Calculated properties

PBEsol predicts that Co₃PtPd₈Ni₄ (space group R3m) has an electronic density of states near the Fermi level (within about 0.4 eV) of 1.340 states/eV per atom, a spin polarization ratio near the Fermi energy of -54.05 % and a maximum atom-resolved spin moment of 1.995 μ_B.
PBE gives Si₃C₂Sn (space group P3m1) (+2.4% biaxial strain in the (0001) plane, other dimensions held) an average nearest-neighbour interatomic distance of 2.018 Å, a d_min(Sn–first shell) of 2.243 Å and a maximum distance from Sn to its first-shell neighbors of 2.243 Å.
rev-vdW-DF2 gives NbW₃Te₈ (space group P6̄m2) a heat of formation of -0.14 eV/atom.
PBE predicts that Ti3Ta5C4 (space group P3m1) (-3% biaxial strain in the (0001) plane, other dimensions held) has an electronic density of states near the Fermi level (within about 0.4 eV) of 0.596 states/eV per atom, a ΔE vs. the undeformed cell of 44.19 meV atom⁻¹ and a mean in-plane stress σ∥ (positive = tensile) of -18.14 GPa.
PBEsol predicts that CoB (space group Cmcm) (+2.4% uniaxial strain along [100], other dimensions held) has a Fermi-level density of states of 0.368 states/eV per atom and an average band velocity magnitude at EF of 3.054 10⁵ m/s.
LDA predicts that BiNbC₂ (space group P6₃mc) (at 0.5 GPa) (remark: doubtful: the gap is so narrow that the bands may be inverted) has a hole effective mass mh* harmonically averaged over directions of 0.340 m_0.
PBEsol predicts that NaLiCu₂Se₂ (space group Immm) (+1% biaxial strain in the (001) plane) has a volume per atom of 25.2 A^3/atom.
AM05 gives TiNbN₂ (space group P4/mmm) (-0.8% uniaxial strain along [001]) (remark: doubtful: the k-mesh, or the interpolation on it, may be too coarse) an electronic density of states near the Fermi level (within about 0.2 eV) of 0.455 states/eV per atom and an average band velocity magnitude at EF of 7.799 10⁵ m/s.